| formula | symmetry | system | functional | remark | result |
|---|---|---|---|---|---|
| the reaction CH3OH* → CH2OH* + H* on Mo(321) precovered with 3.6 N(CH3)2 per nm² | - | 1.11 nm² cell | harmonic transition-state theory on RPBE//rev-vdW-DF2 | - | log10 of the backward rate constant in s⁻¹ (300 °C, per site at unit coverages) 4.8; log10 of the reaction probability per collision from the gas (300 °C, if the layer doesn't block it) -17.9 |
| InGaZnO4 (amorphous, 6.9 surface OH per nm²) | - | N atom (bonded to 2 C and Hf; one of 2 alike) of intact adsorbed HfCp(NMe2)3, adsorption density 0.86 nm⁻² | PBEsol ΔSCF on r2SCAN+rVV10 geometries | not checked against measurements; one small patch, and a learned potential made the glass; the surface is metastable, as it has a lower form | core-level N 1s binding-energy shift (relative to N bonded to 2 C and Hf in gaseous HfCp(NMe2)3, a mean over 3 such atoms) -0.35 eV |
| Si(111)-(2×2) in the adatom/rest-atom reconstruction, adsorbate-free | - | etch step CH3Cl(g) → CH3 (on 1 Si) + Cl (on 1 Si) (CH3Cl breaking its C-Cl bond), 1.54 nm² surface cell | r2SCAN+rVV10 | not checked against measurements | activation barrier (from the adsorbed state) 0.40 eV; transition-state energy (relative to the separated reactants) 0.03 eV; reverse barrier 3.47 eV; overall barrier (largest rise from any state to a later one) 0.40 eV |
| hydroxylated m-HfO2(001) slab with 7.6 bridge-bonded OH per nm² of surface | - | N atom (in C11H24HfN3; bonded to 2 C and Hf; accepting an H bond from O) of reacted HfCp(NMe2)3 (turned into C11H24HfN3 (with H from the slab, on Hf and O)), adsorption density 0.95 nm⁻² | r2SCAN ΔSCF on r2SCAN+rVV10 geometries | not checked against measurements; other products may be lower | core-level N 1s binding-energy shift (relative to N bonded to 2 C and Hf in gaseous HfCp(NMe2)3, a mean over 3 such atoms) 0.51 eV; initial-state part of the N 1s shift (relative to N bonded to 2 C and Hf in gaseous HfCp(NMe2)3, a mean over 3 such atoms) 1.42 eV; final-state (screening) part of the N 1s shift (relative to N bonded to 2 C and Hf in gaseous HfCp(NMe2)3, a mean over 3 such atoms) -0.91 eV |
| hydroxylated (101) face of α-cristobalite SiO2 with 4.9 OH nm⁻² present as single silanols | - | those unreacted O-H bonds that were held in place (3 per cell) around the step O-Hf(C5H5)(OH)2* + H2O → O-Hf(OH)3* + CpH (earlier: HfCp(NMe2)3 binds at O-H and loses NMe2 as HNMe2, then H2O replaces the grafted group's NMe2 with OH, releasing HNMe2 (twice)), cell area 1.6 nm² | finite-field PBEsol | not checked against measurements; each bond is taken as a local mode | summed infrared intensity of their stretches (before the step, field normal to the surface) 16 km/mol |
| reaction Rh(cod)(Cp)* → Rh(Cp)* + cod* on Rh(111) precovered with 1.3 (Cp) per nm² | - | 1.57 nm² cell, cod: 1,5-cyclooctadiene | harmonic transition-state theory on r2SCAN+rVV10//rev-vdW-DF2 | the same calculation in rev-vdW-DF2 missed its lab check on clean surfaces' barriers; the energy of spin polarization is rev-vdW-DF2's; DFT didn't follow the whole path; the slab's lower magnetic state isn't used; may be too fast, as any rise to the separated fragments isn't counted | log10 of the forward rate constant in s⁻¹ (200 °C) -3.8; log10 of the forward rate constant in s⁻¹ (300 °C) -0.7; log10 of the forward rate constant in s⁻¹ (400 °C) 1.4; log10 of the reaction probability per collision from the gas (300 °C, if the layer doesn't block it) -4.8 |
| Ni3Si | Pm-3m | Ar migration by the interstitial mechanism, at rest Ar takes a site of Si and pushes that atom out, at the highest saddle for diffusion in three dimensions, Ar next to 9 Ni and 4 Si, host Ni displaced off the lattice sites | DFT-r2SCAN | rough, from a coarse k-mesh | relaxation volume 32.1 Å³ |
| N diffusion along the coincidence interface of Mo(110) with Ti(0001) | - | coincidence lattice with 15:14 surface cells, θ = 0.4°, ε(Ti) = 1.4%, -0.6% | DFT-r2SCAN | this method missed its lab check; an idealized interface; metastable, as the host can rebuild around the defect; a lower structure of the clean boundary exists | energy of the substitutional N above the most stable state of N there 3.01 eV |